When Ru on Al's site in RhAl (Pm-3m) is calculated with RPBE on r²SCAN geometries, the Ru site moment, m(Ru) is 1.13 Bohr magnetons. When the reactant complex of the gas-phase oxidative addition MoCp(CO)(NO) + HBr → MoHCpBr(CO)(NO) (total electron spin 0) is calculated with ωB97X-D3(BJ) (ωB97X-V for some structures), the entropy relative to the separated reactants at 298 K and 1 bar is -138.7 J/(mol K). We ran detailed balance with unit sticking on r²SCAN+rVV10//rev-vdW-DF2 on Al(N(CH3)2)3 adsorbed on Al/Ru-terminated RuAl(110) (remark: the same calculation in rev-vdW-DF2 missed its lab check on binding energies; the slab's lower magnetic state isn't used) and found that its log10 of the desorption rate constant in s⁻¹ at 200 °C is -14.9, its log10 of the desorption rate constant in s⁻¹ at 300 °C is -8.7 and its log10 of the desorption rate constant in s⁻¹ at 400 °C is -4.5. When Cl trapped at a vacancy of Si in RhSi (Pnma) (Cl next to 6 Rh and 2 Si) is calculated with r2SCAN (remark: rough, from a coarse k-mesh), the relaxation volume is 5.8 Å3. We ran ωB97X-D3(BJ) on gaseous Fe(OAc)3⁺ (triplet, cation of: tris(acetato)iron) and found that its Fe Hirshfeld charge is 0.53 e, its least positive Hirshfeld charge on one acetato ligand is 0.15 e, its most positive Hirshfeld charge on one acetato ligand is 0.17 e, its Hirshfeld spin population on the Fe atom is 2.00 and its Hirshfeld spin population on each acetato ligand is 0.00. We ran r²SCAN-D4/SMD//B3LYP-D4 on the Si–O bond-breaking reaction of the SiO2 model cluster Si(OSiH3)2(OH)-OH with HO2⁻ (O–O bond retained) in water (3 additional explicit water molecules, 1 M etchant, associative mechanism) (remark: this method missed its lab check; the change with temperature is unreliable) and found that its log10 of the per-bond transition state theory rate in s⁻¹ at 80 °C in 1 M etchant is 2.8. We ran HSE06 on La on Hf's site next to Y on Zr's site in HfZrO4 (Pc) (an ordered alloy, in its lowest form at each charge) (remark: the pair may not be bound; not checked against measurements) and found that its formation enthalpy change ΔHf of the defect (q = -2, EF = E_VBM) at -1.5% hydrostatic volumetric strain is 457 meV, its formation enthalpy change ΔHf of the defect (q = -2, EF = E_VBM) at +1.5% hydrostatic volumetric strain is -432 meV, its E_form(ε_biax = -2%) − E_form(ε_biax = 0), (001) plane, q = -2, EF = EV is 755 meV, its E_form(ε_biax = +2%) − E_form(ε_biax = 0), (001) plane, q = -2, EF = EV is -702 meV, its ΔEf (q = -2, EF = E_VBM) at -1% strain under uniaxial stress along [100] is 67 meV and its ΔEf (q = -2, EF = E_VBM) at +1% strain under uniaxial stress along [100] is -63 meV. When one impact of a neutral 50 eV Ar atom on α-cristobalite SiO2(101) with 4.9 single silanols per nm² (incident along the normal, aimed at a point 0.1 Å from the highest Si atom, on a line that passes 0.87 Å from O at the top and 1.68 Å from H 0.1 Å above the top, slab at 0 K, depths below the host's highest atom, negative above it) is calculated with r²SCAN molecular dynamics (remark: one trajectory, not a mean), the E_kin,slab(t = 201.2 fs) is 9.97 eV and the E_kin,slab(t = 281.8 fs) is 8.77 eV. When a surface O atom (bonded to H, and to C of the adsorbate; 2.2 Å above the adsorbate-free surface's top heavy atom) beside reacted COS (turned into CHO2S (with OH from the slab, on Hf)) on hydroxylated monoclinic HfO2(-111), with 2.3 terminal OH and 2.3 bridging OH per nm² (coverage 0.76 per nm²) is calculated with PBEsol ΔSCF on r²SCAN+rVV10 geometries (remark: its lab check passed, but had no case like this; other products may be lower), the binding energy Eb of the oxygen 1s level with respect to the vacuum level of the surface without adsorbates (calibrated to one measured line) is 539.25 eV and the O 1s binding energy shift relative to the substrate peak is 3.90 eV. We ran ωB97M-V//ωB97X-D3(BJ) on gaseous AsH2(NiPr2) (name: (diisopropylamino)arsine) (remark: the ion is at best metastable) and found that its contribution of nitrogen 2p atomic orbitals to the molecular orbital holding the excess electron in the relaxed anion is 56 %, its contribution of arsenic 4p atomic orbitals to the molecular orbital holding the excess electron in the relaxed anion is 26 %, its contribution of hydrogen 1s atomic orbitals to the molecular orbital holding the excess electron in the relaxed anion is 7 %, its contribution of carbon 2p atomic orbitals to the molecular orbital holding the excess electron in the relaxed anion is 4 % and its excess-electron orbital RMS radius (optimised anion) is 2.2 Å. When the aluminum vacancy in theta-Al2O3 (Al site, CN = 4 (O), d_avg = 1.77 Å, M = 1 μB (q = -2), 0 μB (q = -3)) is calculated with DD-r²SCAN (remark: an unsure charge correction; such values missed their lab check), the free-to-bound emission linewidth at 0 K (electron capture in charge state -2) is 0.80 eV and the full width at half maximum of the emission band at 0 K for hole capture at charge -3 is 0.80 eV. We ran r²SCAN ΔSCF on r²SCAN+rVV10 geometries on an N atom (in C2H6N; bonded to 2 C, and to Al of the surface) of the adsorbed product of the step Ti(NMe2)4 → Ti(NMe2)3* + NMe2* on clean AlN(10-10) slab (coverage = 1.08/nm2) (remark: not checked against measurements; the product may have lower forms) and found that its N 1s BE shift (ref. N bonded to 2 C and Ti in TDMAT gas) is -0.29 eV, its initial-state part of the N 1s shift (relative to N bonded to 2 C and Ti in gaseous Ti(NMe2)4) is 0.50 eV and its final-state (screening) part of the N 1s shift (relative to N bonded to 2 C and Ti in gaseous Ti(NMe2)4) is -0.79 eV. When an O vacancy near the interface in ZrO2/SiO2/Si(001) (interface 3 (2nd SiO2/ZrO2) + 1.8 Å into a-ZrO2, site with 3 bonded Zr) is calculated with HISS (remark: one site in one model; the glass itself may hold the carrier; a lower structure may be missing; the same calculation in HSE06 missed its lab check), the ε(+2/+1) − E_VBM, Si is 1.14 eV. We ran rev-vdW-DF2//r²SCAN+rVV10 on the etch step (*Ge)2(*SiF)GeF + HF(g) → (*Ge)2GeF2 + *SiHF (HF breaking the Ge-Si dimer bond) on Si0.5Ge0.5(100)-(2×1) with one F per dimer atom (1.22 nm² surface cell) (remark: r2SCAN+rVV10 missed its lab check on barriers; one random arrangement of the alloy) and found that its activation energy Ea, referenced to the adsorbed state is 1.54 eV. We ran ωB97M-V/C-PCM//B3LYP-D4 on the aqueous cleavage of the Ge-Ge bond of GeH2-Ge on an edge of a ten-atom cage cut from germanium and capped with H, as on a (100) face (a cluster model of germanium) by HF2⁻ (explicit solvation by 3 extra waters, 1 molar etchant, direct channel, not via an adduct) (remark: this method missed its lab check; no saddle was found, so a constrained structure stands in for it) and found that its Gibbs free energy of TS1 relative to the separated reactants (Ge-F formation, Ge-Ge cleavage, 2 H transfers) at 25 °C is 137.3 kJ mol⁻¹. We ran DLPNO-CCSD(T)/CBS//B3LYP-D4 plus ωB97M-V/SMD solvation on Si–N scission by OH⁻(aq) at SiF2-NH in cyclo-SiF2NH(SiH2NH) (Si3N4 cluster model) (3 additional explicit water molecules, 1 M etchant, associative mechanism) (remark: this method missed its lab check; ωB97M-V's Si-N barriers are far below those from measured etch rates) and found that its effective activation Gibbs energy at 25 °C (maximum rise above the lowest preceding minimum, reactants included) is 39.3 kJ mol⁻¹ and its log10 of the per-bond transition state theory rate in s⁻¹ at 25 °C in 1 M etchant is 5.9. We ran LAK on r²SCAN geometries on an In atom (bonded to 5 O; 3.62 Å from the defect) at interstitial H (charge -1; as a hydroxyl; nearest metals Zn at 2.3 Å, Zn at 2.5 Å, In at 2.8 Å, Zn at 3.3 Å and In at 3.3 Å) in amorphous In-Zn oxide (In:Zn = 1:1) (remark: such values missed their lab check, which had only other elements; a learned potential made the glass; it may ionize in a larger cell; metals trap two of the electrons, and in HSE06 such forms are almost never as stable as charge +1) and found that its quadrupole coupling constant C_Q of ¹¹⁵In is -364 MHz. We ran HSE06 on tin replacing lanthanum in hexagonal La2O3 (P-3m1, #164) (charge 0, spin 1/2, about C3v symmetry, nucleus: Sn with 4 O at 2.09 to 2.10 Å, part of the defect and with the most spin) (remark: this charge is never the stable one; the isotropic part lacks core polarization) and found that its A(¹¹⁹Sn) principal value (smallest in magnitude) is -13233 MHz, its principal ¹¹⁹Sn hyperfine coupling constant of intermediate magnitude is -13233 MHz and its tin-119 hyperfine tensor eigenvalue with the largest absolute value is -13881 MHz. When the etch step CH3F(g) → CH3 (on 1 O) + F (on 1 Ge) (CH3F breaking its C-F bond) on bare GeO2 rutile (110) (1.07 nm² surface cell) is calculated with transition-state theory on r²SCAN+rVV10 (remark: not checked against measurements; sensitive to the slab's thickness), the log base 10 of the number of barrier crossings per second per open site from the gas at 250 °C and 1 Torr is -4.3, the log base 10 of the number of barrier crossings per second per open site from the gas at 600 °C and 1 Torr is -1.5, the log10 of the rate constant in s⁻¹ for reaction from the adsorbed state at 25 °C is -12.0, the log10 of the rate constant in s⁻¹ for reaction from the adsorbed state at 250 °C is -1.4 and the log10 of the rate constant in s⁻¹ for reaction from the adsorbed state at 600 °C is 4.3. When an ordered monolayer of the silanetriol C6H8O3Si (O-H* + R-Si(OH)3 → O-Si(OH)2R* + H2O, R = phenyl) on hydroxylated rutile SnO2(110), with 4.7 terminal OH and 4.7 bridging OH per nm² (4.66 molecules per nm², 2 per cell) is calculated with rev-vdW-DF2 (remark: this kind of calculation missed its lab check; sensitive to the slab's thickness; such tilts were far too large; the silanes aren't cross-linked; includes a rearrangement of the surface), the tail tilt ⟨θ⟩ from the surface normal is 14 degrees. We ran DD-PBE0 on r²SCAN geometries on an extra W atom in organosilicate glass (SiCOH) with one methyl group to each Si (Fermi level at mid-gap) (remark: not checked against measurements; the glass is a bond-switching model; no lower charge was tried) and found that its thermodynamically stable charge state is 1 e. When Cu on Al's site in zinc-blende AlAs (F-43m) (in its lowest form at each charge) is calculated with DD-r²SCAN (remark: the spin is unsure; not checked against measurements), the relaxation volume ΔV_rel of the 0 charge state is -3.6 Å3, the minimum dE_f/dε over defect orientations for biaxial tensile strain in the (001) plane, charge state 0 is -14 meV/%, the maximum dE_f/dε over defect orientations for biaxial tensile strain in the (001) plane, charge state 0 is 35 meV/%, the strain derivative of the defect formation energy for uniaxial stress along [110] (tensile strain positive), charge state 0, minimum over defect orientations is -40 meV/% and the rate of change of the formation energy with uniaxial-stress tensile strain along [110], q = 0, highest value over orientations is 26 meV/%. When a Ga atom (bonded to 4 O at 1.80 to 1.92 Å) (the lower in coupling of 2 such) in a-In–Ga–Zn–O with cation ratio In:Ga:Zn = 2:3:1 (quenched sample no. 3, free of defects) is calculated with LAK on r²SCAN geometries (remark: such values missed their lab check; a learned potential made the glass), the nuclear quadrupole coupling constant C_Q of ⁷¹Ga is 19.0 MHz. When carbon replacing oxygen in rocksalt MgO (μ_tot(q = +3) = 1 μB, μ_tot(q = +2) = 2 μB, q = +2 in a metastable atomic configuration) is calculated with DD-r²SCAN (remark: it has rearranged away from the named sites; one charge is never the lowest (negative U); such values missed their lab check), the vertical luminescence energy for conduction-band electron capture, initial defect charge +3 is 1.80 eV, the vertical defect-to-conduction-band transition energy, initial charge +2 is 5.18 eV, the vertical emission energy for radiative hole capture at charge state +2 is 3.44 eV and the E_opt (vertical), hole photoionization to the valence band from charge +3 is 6.82 eV. When the reaction Al(C2H5)2(EtCp)* → Al(C2H5)2* + (EtCp)* on Al-terminated NiAl(100) is calculated with RPBE//rev-vdW-DF2 (remark: an adsorbate's ring lies on the surface, and has nearly left its metal), the activation energy (Ea) relative to the adsorbed reactant state is 0.60 eV. We ran HSE06 on GaN (wurtzite), Li content 8.33% and Ti content 16.7% of cation sites (σ = 0, monodomain, single SQS configuration, Ga36Ti8Li4N48) (remark: not checked against measurements) and found that its piezoelectric tensor element e33 is 0.98 C/m2, its piezoelectric tensor element e31 is -0.30 C/m2, its piezoelectric tensor element e15 is -0.18 C/m2 and its effective piezoelectric stress coefficient e31,f of a clamped film is -0.63 C/m2. We ran r2SCAN on nitrogen at an interstitial site in bixbyite In2O3 (Ia-3, #206) (μ_tot(q = +4) = 1 μB, μ_tot(q = +3) = 0 μB, q = +3 in a metastable atomic configuration) (remark: the same atoms are lower as another defect; one charge would lose its carrier to a band) and found that its mass-weighted lattice relaxation ΔQ between the +4 and +3 charge states is 3.11 amu^½ Å and its largest atomic displacement between the +4 and +3 charge states is 0.26 Å. When GaAlAs2 (P-4m2) with Si on 12.5% of the Ga sites (1.4×10²¹ cm⁻³) (ordered alloy, periodic array of neutral dopants, at the undoped r2SCAN lattice, no spin-orbit coupling) is calculated with r2SCAN (remark: not checked against measurements), the ΔE of the lowest split CBM level (doped minus undoped) is -0.293 eV, the spectral weight of the lowest sublevel of the split CBM is 47 %, the shift of the second-lowest split CBM level upon doping is -0.096 eV and the spectral weight (split conduction band edge, 2nd-lowest level) is 49 %. When an O atom (neighbours Zn at 1.89 Å (which has 3 O), Zn at 1.94 Å (3 O), Zn at 1.99 Å (4 O), In at 2.23 Å (6 O); 3.45 Å from the defect) at an O vacancy (charge +2; the missing O was bonded to 4 Zn; nearest metals Zn at 2.1 Å, Zn at 2.5 Å, Zn at 2.6 Å, Zn at 2.7 Å and Zn at 3.7 Å) in amorphous In-Zn mixed oxide with a molar In-to-Zn ratio of 1:5 (spectral broadening 1 eV, measured ZnO peak used as the energy calibration standard) is calculated with r²SCAN with half a core hole (remark: not checked against measurements; a learned potential made the glass; includes a lasting rearrangement of the glass), the O K-edge XANES peak height (absolute cross section, peak 1 of 3) is 0.96 Mb, the σ_peak (O K-edge, 2nd of 3 peaks) is 1.16 Mb and the O K-edge NEXAFS cross section at the 3rd of 3 maxima is 0.71 Mb. When an O atom (bonded to 2 Ga and 1 Zn; 3.17 Å from the defect) at an O vacancy (charge 0; the missing O was bonded to 2 Ga and 1 Zn; nearest metals Ga at 1.4 Å, Zn at 1.7 Å, Ga at 1.8 Å, Zn at 3.3 Å and Ga at 3.5 Å) in amorphous Ga-Zn mixed oxide with a molar Ga-to-Zn ratio of 2:1 is calculated with HSE06 on r²SCAN geometries (remark: such values missed their lab check; a learned potential made the glass), the ¹⁷O quadrupole coupling C_Q (eQV_zz/h) is 4.81 MHz. When In on Hf's site near the interface of amorphous HfO2 on amorphous In3GaZn2O8 (5.6 Å into the amorphous HfO2 from interface 2, at a site bonded to 6 O) is calculated with HSE06 (remark: one site in one model), the total spin magnetization in charge state -1 is 0.00 Bohr magnetons, the shortest bond length of the In atom, to O, charge state -1 is 2.035 Å and the q_IAO(In), charge state -1 is 1.19 e. When an extra Rh atom in amorphous SiOₓ with x = 1.5 (averaged over the lowest-energy site in each cell) is calculated with DD-PBE0 on r²SCAN geometries (remark: not checked against measurements; the glass is a bond-switching model; charge or spin leaves the guest in some cells), the (+2/+1) defect level above the top of the valence band is 0.72 eV.